{"formula": "diamond cubic Si", "sg": "Fd-3m", "case": "interstitial Fe, net spin 3 μB at charge +1 and 2 μB at charge 0", "xc": "DD-r2SCAN", "remark": "this level is far from its measurements; such barriers missed their lab check, and real ones can be far lower", "Marcus barrier height for electron trapping at the defect with charge +1 [eV]": 0.74, "hole capture barrier from Marcus theory (initial charge state 0) [eV]": 0.44}